Computed values

quartz (SiO$_2$) (space group P3$_2$21), Ga dopant on a Si site, charge 0, spin 1/2, about C1 symmetry, nucleus: Si with 4 O at 1.60 to 1.63 Å, 3.53 Å from the atom with the most spin
functional: HSE06 hybrid DFT
remark: HSE06, which gave the structure, may spread the hole too far; the isotropic part lacks core polarization
²⁹Si a$_{iso}$: 2.72 MHz
anisotropic ²⁹Si hyperfine constant b (A∥ = a + 2b): -0.42 MHz